Simulation summary

[transition-state theory on r²SCAN+rVV10] Ru (0001), bare, MoO2Cl2 adsorbed on a full inhibitor layer of butanal (bound by butanal → C4H7O* + ½ H2; 3.8 per nm²), 1.57 nm² cell (remark: not checked against measurements; with estimated vibrations): Arrhenius Ea for molecular desorption at 400 °C = 1.39 eV, decadic logarithm of the molecular desorption rate constant in s⁻¹ at 250 °C = 4.0, decadic logarithm of the molecular desorption rate constant in s⁻¹ at 400 °C = 7.0, decadic logarithm of the molecular desorption rate constant in s⁻¹ at 550 °C = 8.9